Calculated properties

ferroelectric orthorhombic hafnium(IV) oxide, vacant hafnium site (Va_Hf), charge -1, spin 1/2, about C1 symmetry, nucleus: Hf with 7 O at 2.08 to 2.29 Å, 2.97 Å from the atom with the most spin / DFT-HSE06 (remark: the state is in doubt; the electron may be partly the host's own; the isotropic part lacks core polarization) / isotropic hyperfine coupling constant of ¹⁷⁷Hf: 26.3 MHz / axial part (A∥ − A_iso)/2 of the ¹⁷⁷Hf hyperfine tensor: 3.82 MHz